Simulation summary

a P vacancy decorated with H near the Al2O3 on In-terminated InP(001) interface (2.0 Å into the InP from interface 1, the upper cation-terminated (001) face of InP against Al2O3) was studied in HSE (remark: one site in one model; one charge is only metastable; includes a wider rearrangement of the stack; its depth differs with its charge; this method missed its lab check), where its (0/-1) charge transition level above the VBM of InP equals 1.41 eV and its (-1/-2) charge transition level above the VBM of InP equals 1.68 eV.